Simulation summary

Task: estimate the PBEsol on HSE06 geometries result for a substitutional Co impurity (Co(Si)) in silicon-I (charge -1, spin 1, about Cs symmetry, nucleus: Si with 4 Si at 2.34 to 2.36 Å, 5.93 Å from the atom with the most spin).
Answer: Voronoi spin population of the atom 0.023 electrons